Calculated properties

With PBEsol, we obtain for Zn4BeMgTe6 (P3m1, #156) a Debye temperature ΘD from the average sound velocity of 224.2 K. Calculations on Ac2ZnO4 (I4/mmm, #139) with PBEsol yield a direction-averaged hole mass mh (harmonic mean) of 0.681 m₀, a G_VRH of 66.46 GPa, an isotropic Young's modulus in the Voigt–Reuss–Hill (VRH) scheme of 173.3 GPa, a single-crystal elastic constant C11 of 242.1 GPa and a single-crystal elastic constant C12 of 91.95 GPa. With HSE06+D3(BJ), we obtain for Ge3Ga3Sb3SeS2 (P31m, #157) (+2% uniaxial deformation along [11-20], cell otherwise fixed) (remark: without LO-TO splitting) a highest phonon wavenumber at q = 0 (without LO–TO splitting) of 307 1/cm. With WC, we obtain for SnZrScN (P63mc, #186) a D(E) averaged from about 0.2 eV below to about 0.2 eV above EF of 0.410 states/eV per atom.